With GGA-PBE, we obtain for ThPt2 (space group Imma) (no spin) a theoretical density of 15.80 g/cm^3, a cohesive energy (E_coh) of 6.88 eV per atom and a D(EF) of 0.58 per eV per atom.

Calculations on Pd3AuS4 (space group P42/m) with r2SCAN meta-GGA yield a theoretical density of 7.46 g/cm^3, a ΔE vs. competing phases of 24 meV/atom, a cohesive energy (E_coh) of 3.80 eV per atom and a D(EF) of 0.33 per eV per atom.